Computed values

* adsorbed ClF$_{3}$ on unpassivated Ge(100) with a p(2×2) buckled-dimer reconstruction, coverage 0.78 per nm², reacted: split into Cl (on Ge) and 3 × F (on Ge), 3 Cl-F bonds opened: RPBE-D3//r2SCAN+rVV10 (remark: the same calculation in r2SCAN+rVV10 missed its lab check) adsorption energy with surface reaction, referenced to the gas-phase molecule (exothermic negative) -10.09 eV
* initially bare Al(111), after adsorbing 14.5 S per nm², reaction 1/2 S2(g) → S(surface), 0.83 nm² cell: RPBE//r2SCAN+rVV10 (remark: r2SCAN+rVV10 missed its lab check; a rebuilt layer, which a real surface needn't reach) average reaction energy from zero to this coverage -2.09 eV, interval-averaged reaction energy (coverage from 10.9/nm² to the current coverage) -2.19 eV
* amorphous Si$_{3}$N$_{4}$ surface with 4.3 NH$_{2}$ nm⁻² and 4.3 NH nm⁻², reaction N-H* + Si(nBu)(OH)3 → N-Si(nBu)(OH)2* + H2O (Si(nBu)(OH)3 = butyltrihydroxysilane), 1.16 nm² cell: ωB97M-V//r2SCAN+rVV10 (remark: not checked against measurements; its edge-sharing tetrahedra may be unusually reactive; one patch of a glass that a learned potential made; the slab has a lower form) ΔE$_{rxn}$ (separated reactants → adsorbed products) -0.88 eV, reaction energy between isolated reactants and isolated products -0.35 eV, energy required to desorb the gaseous product 0.53 eV
* Cl atom elimination from AsFCl$_{2}$ upon gas-phase electron capture to leave the AsFCl⁻ anion: B2GP-PLYP-D3(BJ)//ωB97X-D3(BJ) (remark: not checked against measurements) thermodynamic threshold energy at 0 K 1.84 eV
* clean Mo(110) surface, C atom (bonded to 2 H and 2 C; C-C 1.51 to 1.52 Å) of intact adsorbed BuNH2, coverage 0.89 per nm²: r2SCAN on r2SCAN+rVV10 geometries ground-state Bader charge of C 0.05 e, Bader charge of C with the core hole (hole charge included) -1.10 e, screening electrons gained by the adsorbate with the core hole (Bader count, which overstates charge transfer) 0.40
* adsorbed GaI$_{3}$ on bare Cu(111), coverage 1.14 per nm², intact: r2SCAN+rVV10 (remark: this method missed its lab check; partly dissociated, with a bond stretched by over 18%; counts from the monomer, though the vapour can be largely dimers; at best metastable, as a reacted form is lower in r2SCAN+rVV10) E$_{ads}$ (negative for stable adsorption) -2.98 eV
* nonpolar o-phase (Pbcn) Hf$_{0.5}$Zr$_{0.5}$O$_{2}$ (110) film with 6 layers of metal ions and vacuum on both sides, indexed on a 5.0 × 5.7 × 5.2 Å cell, Hf and Zr in alternate planes, bare: r2SCAN on r2SCAN+rVV10 geometries (remark: not checked against measurements) surface energy (mean of both faces) 1.5 J m-2, relative energy with the bulk monoclinic (P21/c) phase set to zero 423.8 meV per cation, bulk energy difference ΔE, parent phase minus monoclinic (P21/c) phase 107.5 meV per cation, vacuum-level difference ΔE$_{vac}$ between the two sides (absolute value) 0.01 eV
* ζ-diniobium pentoxide, substitutional molybdenum on the niobium site: DD-RSH-CAM full width at half maximum of the emission band at room temperature for hole capture at charge 0 0.78 eV
* amorphous In-Ga oxide (In:Ga = 1:1), In atom (bonded to 6 O; 3.68 Å from the defect) at interstitial H (charge -1; as H on metal; nearest metals Ga at 1.7 Å, Ga at 2.2 Å, In at 2.3 Å, In at 2.9 Å and Ga at 3.1 Å): DFT-r2SCAN (remark: such values missed their lab check, which had only other elements; a learned potential made the glass; usually not the lowest form at this charge; includes a lasting rearrangement of the glass) ¹¹⁵In quadrupole coupling C_Q (eQV_zz/h) -226 MHz, quadrupolar asymmetry parameter η$_{Q}$ 0.27
* Pb-doped tetragonal (P42/nmc) HfO$_{2}$ with Pb on 6.25% of cation sites and compensating vacancies on 3.12% of O sites, stress-free, one quasi-random Hf30Pb2O62 cell: DFT-HSE06 (remark: not checked against measurements; the tetragonal cell is distorted, and is tetragonal only on average) shortest lattice parameter of the pseudocubic cell 5.111 Å, second-longest pseudocubic lattice parameter 5.125 Å, longest pseudocubic lattice parameter 5.181 Å
* low-density amorphous InGaZnO$_{4}$ (5.53 g/cm³), O atom (bonded to 2 In and 2 Zn; 2.81 Å from the defect) at an O vacancy holding one H (charge -1; as H on metal; the missing O was bonded to 1 Ga and 2 Zn; nearest metals Ga at 1.8 Å, Zn at 2.1 Å, Zn at 2.6 Å, In at 2.9 Å and Ga at 3.1 Å): HSE06 on r2SCAN geometries (remark: such values missed their lab check; a learned potential made the glass; the structure isn't a minimum in HSE06; it may ionize in a larger cell; metals trap two of the electrons, and in HSE06 such forms are almost never as stable as charge +1; includes a lasting rearrangement of the glass) ¹⁷O C_Q -2.12 MHz
* Si(100)(2×1) with 0.5 ML OH and 0.5 ML H paired on each dimer, with OH confined to one side of the row, N atom (in N2, which has no bond to the surface; bonded to N; one of 2 alike) of reacted N2O (split into N2 (with no bond to the surface) and O (on Si)), coverage 0.85 per nm²: PBEsol ΔSCF on r2SCAN+rVV10 geometries (remark: other products may be lower; less sure, as electrons probably drifted into a level that the hole pulls down; a charge-transfer final state, so the main line may lie higher) BE(N 1s) relative to E$_{vac}$ of the surface prior to adsorption (single-line experimental calibration) 405.63 eV
* gaseous Mo(CO)(PMe3), name: carbonyl(trimethylphosphine)molybdenum: ωB97M-V//ωB97X-D3(BJ) (remark: a ground state's spin is unsure; spin-contaminated) Mo 5s character of the added electron's orbital in the geometry-optimised anion 64 %, Mo 4d character of the added electron's orbital in the geometry-optimised anion 8 %, excess-electron MO fraction outside the free atoms' occupied AO shells (optimized anion) 21 %, root-mean-square (RMS) radius of the orbital occupied by the extra electron in the geometry-optimized anion 2.7 Å
* the gas-phase dissociative electron attachment e⁻ + HfCp(NH2)2 → HfCp(NH2) + NH2⁻: B2GP-PLYP-D3(BJ)//ωB97X-D3(BJ) (remark: not checked against measurements) thermodynamic threshold energy at 0 K 3.82 eV
* the gas-phase dissociative electron attachment e⁻ + GeMe2Et → GeMe2⁻ + C2H5: B2GP-PLYP-D3(BJ)//ωB97X-D3(BJ) (remark: not checked against measurements) thermodynamic threshold energy at 0 K 1.41 eV
* I atom elimination from BClI upon gas-phase electron capture to leave the BCl⁻ anion: r2SCAN-D4//ωB97X-D3(BJ) (remark: not checked against measurements) thermodynamic threshold energy at 0 K 2.13 eV
* gaseous TaCl4(OSiH3), name: tetrachloro(siloxo)tantalum: B2GP-PLYP-D3(BJ)//ωB97X-D3(BJ) (remark: not checked against measurements) vertical ionization potential 10.93 eV, adiabatic ionisation energy 9.80 eV, electron affinity (vertical) 1.84 eV, adiabatic electron affinity (AEA) 2.17 eV, VDE of the anion 2.53 eV
* intermediate in the aqueous cleavage of the Si-C bond of SiF3-CH2SiH3 (a cluster model of SiC or SiCO) by OH⁻, 3 further explicit waters, etchant at 1 mol/L, associative path; at this point: adduct: B3LYP-D4/C-PCM Si-C bond distance (bond to the leaving group) 1.869 Å, new Si–O bond length 1.688 Å, angle between the newly bound group and the leaving group at the reaction center 123 deg
* SiO2 on relaxed Si0.5Ge0.5(001), Si atom (bonded to 3 O at 1.62 to 1.65 Å and 1 Ge at 2.42 Å; 0.2 Å into the amorphous SiO2 from the interface) in a stack: r2SCAN ΔSCF on HSE06 geometries (remark: atoms' shifts narrowly missed their lab check; one small model of the interface; the alloy is an ordered stand-in; the frozen core made Si's shifts 12% too large in test molecules; includes this model's interface dipole) Si 2p XPS peak shift toward higher binding energy from the average position inside the Si$_{0.5}$Ge$_{0.5}$ 2.75 eV
* bixbyite diindium trioxide, copper in an interstitial position, in the lowest form on its migration path: DFT-r2SCAN (remark: a rival form or path lies close; the supercell may bias an open shell's anisotropy; not checked against measurements) lowest principal elastic dipole moment at charge +2 and E$_{F}$ = E$_{v}$ (positive sign: defect expands the lattice) 3.8 eV, median eigenvalue of P$_{ij}$ for q = +2 and E$_{F}$ = E$_{v}$ (positive = lattice expansion) 9.7 eV, P$_{1}$ in the +2 charge state for E$_{F}$ = E$_{v}$ (elastic dipole principal values ordered P$_{1}$ ≥ P$_{2}$ ≥ P$_{3}$, positive for dilatation of the crystal) 13.3 eV
* hydroxylated α-quartz SiO$_{2}$(0001) (9.7 geminal silanols/nm²), etch step (*O)SiF3 + COF2(g) → *OCOF + SiF4(g) (COF2 breaking the last Si-O back bond; once the site has reacted with 1 HF), 1.44 nm² cell: rev-vdW-DF2//r2SCAN+rVV10 (remark: r2SCAN+rVV10 missed its lab check on barriers; includes a rearrangement after desorption) maximum energy increase from any state to any later state along the reaction path, counting desorption 2.76 eV
* Al,Ge-codoped t-ZrO$_{2}$ (P42/nmc) with 12.5% Al and 6.25% Ge on the cation sublattice and 3.12% of O sites vacant for charge compensation, stress-free, one quasi-random Zr26Al4Ge2O62 cell: DFT (LDA) (remark: not checked against measurements; the tetragonal cell is distorted, and is tetragonal only on average) direction-averaged optical permittivity 5.15
* neutral Mg atom interacting with a neutral Cs atom in vacuum, lowest electronic state found, head-on collision, by centre-of-mass energy: scalar-relativistic PBE0 (remark: not checked against measurements) internuclear separation at closest approach for E = 1 eV 2.811 Å, internuclear separation at closest approach for E = 3 eV 2.310 Å, internuclear separation at closest approach for E = 10 eV 1.824 Å, internuclear separation at closest approach for E = 30 eV 1.450 Å, internuclear separation at closest approach for E = 100 eV 1.064 Å, internuclear separation at closest approach for E = 300 eV 0.789 Å
* clean monoclinic HfO$_{2}$($\bar{1}$11) surface, C atom (in C9H24HfN3; bonded to 3 H and N; C-N 1.46 Å) of the adsorbed product of the step Hf(NEtMe)4 → Hf(NEtMe)3* + NEtMe*, coverage 0.76 per nm²: HSE06 ΔSCF on r2SCAN+rVV10 geometries (remark: its lab check passed, but had no case like this; the product may have lower forms) BE(C 1s) relative to E$_{vac}$ of the surface prior to adsorption (single-line experimental calibration) 290.46 eV